Simulation summary

At the r²SCAN level, an In atom (with a share of the trapped electrons; neighbours O at 2.06, 2.20, 2.27 and 2.40 Å; nearest metal Zn at 2.57 Å; 1.93 Å from the defect) at an O vacancy (charge 0; the missing O was bonded to 2 In and 2 Zn; nearest metals Zn at 1.5 Å, In at 1.9 Å, In at 2.3 Å, Zn at 2.3 Å and Zn at 3.5 Å) in amorphous mixed oxide of indium, gallium and zinc in the atomic proportions 3:1:1 (remark: a learned potential made the glass; it may ionize in a larger cell) shows a change in atomic-sphere s occupancy Δns (same atom, with the defect minus without) of 0.14.